According to PBEsol ΔSCF on r²SCAN+rVV10 geometries, a C atom (in C6H6N; bonded to H and 2 C, and to W of the surface; C-C 1.43 to 1.46 Å, C-surface W 2.49 Å) of the adsorbed product of the step aniline → NHPh* + H* (aniline dissociates at a bond to H) on bare W(110) (coverage 0.88 per nm²) (remark: not checked against measurements; the product may have lower forms) has a C 1s core-level shift relative to C bonded to H and 2 C in gas-phase aniline (heavy-atom neighbors at 1.39 and 1.40 Å), with the work function of the adsorbate-free surface added of -0.44 eV.

At the PBE0-D3(BJ)//ωB97X-D3(BJ) level, the NiCl(C₂H₄) + Cl⁺ + 2e⁻ channel in the electron ionization of gas-phase NiCl₂(C₂H₄) (remark: not checked against measurements) shows a thermochemical onset at 0 K of 15.62 eV.

According to HSE06 on r²SCAN+rVV10 geometries, an m-HfO₂ (001) slab in vacuum (P21/c, 6 cation layers) (with 2 HF taken up on each face per 26 Å² cell) (remark: this method missed its lab check; sensitive to the arrangement of H; the k-mesh can miss a band edge) has an ionisation energy from the bulk band edge (face with the higher vacuum level) of 8.72 eV and a bulk-referenced ionization potential on the side with the lower vacuum level of 8.12 eV.

At the ωB97M-V//ωB97X-D3(BJ) level, the gas-phase dissociative ionization e⁻ + SiMe2Ph → SiMePh + CH3⁺ + 2 e⁻ (remark: not checked against measurements) shows a thermochemical onset at 0 K of 12.29 eV.

According to transition-state theory on optB88-vdW//r²SCAN+rVV10, the reaction O-H* + Ta(NMe2)5 → O-Ta(NMe2)4* + HNMe2 (Ta(NMe2)5 = pentakis(dimethylamido)tantalum) at a full inhibitor layer of acetic acid (bound by AcOH + OH* → C2H3O2* + H2O; 0.7 per nm²) on methylated amorphous SiO₂ as a model for SiOCH, with 2.8 Si–CH₃ nm⁻² and 1.4 OH nm⁻² (1.45 nm² cell, gas at 10 Pa) (remark: not checked against measurements; one patch of a glass that a learned potential made; the slab may have a lower form; with estimated vibrations) has an Arrhenius Ea of the reaction from the adsorbed state at 250 °C of 0.81 eV, a log10 of the rate constant from the adsorbed state in s⁻¹ at 250 °C of 6.1, a log10 kr (reverse reaction, kr in s⁻¹) at 250 °C of 4.3 and a lg of the reactive collision probability at the surface at 250 °C of -5.7.

According to RPBE//r²SCAN+rVV10, bare InP(110) following chlorine adsorption, 4.1 × 10¹⁴ cm⁻² Cl added (1.47 nm² cell) (remark: a rebuilt layer, which a real surface needn't reach; r2SCAN+rVV10 missed its lab check on level shifts) has a modification-induced vacuum level shift, measured against the potential deep inside the slab of 1.30 eV.

At the r²SCAN on HSE06 geometries level, interstitial N next to interstitial O in 4H-SiC in P63mc (4H polytype, charge +2, spin 1/2, about Cs symmetry, nucleus: Si with 1 N at 1.68 Å, 1 O at 1.74 Å and 2 C at 1.77 Å, 1.68 Å from the atom with the most spin) (remark: the isotropic part lacks core polarization) shows an isotropic HFCC of ²⁹Si of 19.2 MHz and an anisotropic ²⁹Si hyperfine constant b (A∥ = a + 2b) of -0.50 MHz.

At the transition-state theory on optB88-vdW//r²SCAN+rVV10 level, the reaction butanal → C4H8O* (in which its C bonds to the surface's N) on pristine TiN(100) (1.16 nm² cell, gas at 10 Pa) (remark: r2SCAN+rVV10 missed its lab check on sticking probabilities; the path was followed in a higher electronic state; with estimated vibrations) shows a log10 of the rate constant from the adsorbed state in s⁻¹ at 250 °C of 7.7.

According to DFT (PBEsol), anatase TiO₂:Al (2 Al replacing Ti, 1 O vacancy, 8-formula-unit cell) (lowest arrangement found, (001) film at -2% biaxial strain, space group P-1, the ideal anatase cell's axes a ≤ b, single domain at 0 K and fixed strain) (remark: the same calculation in r2SCAN+rVV10 missed its lab check; the anatase cell is partly reconstructed; functionals give different forms of the anatase cell; its symmetry isn't settled) has a minimum principal static relative permittivity of 14.9, a middle eigenvalue of the static dielectric tensor of 19.5 and a maximum principal static relative permittivity of 22.8.

At the RPBE level, a platinum atom occupying a silicon lattice site (Pt(Si)) in Ni₂Si in Pnma, no. 62 (remark: not checked against measurements) shows a ΔEf relative to the most stable Pt site (Ni-rich limit set by E_f = 0 for a native defect) of 0.16 eV, a ΔEf relative to the most stable Pt site (Si-rich limit set by E_f = 0 for a native defect) of 3.22 eV and a relative formation energy of Pt (most stable site = 0) at chemical potentials midway between the two limits of 1.69 eV.

According to scalar-relativistic r²SCAN, an isolated Fe⁰–La⁰ atom pair (lowest electronic state found, head-on collision, by centre-of-mass energy) (remark: not checked against measurements) has a closest-approach distance at 300 eV of 0.848 Å, a closest-approach distance at 1000 eV of 0.623 Å and a closest-approach distance at 3000 eV of 0.4486 Å.

According to r²SCAN+rVV10, WSe₂ (2H, freestanding monolayer, 2% biaxial tension) with Re in place of one W atom has a charge state with the lowest formation energy at midgap EF of 1 e.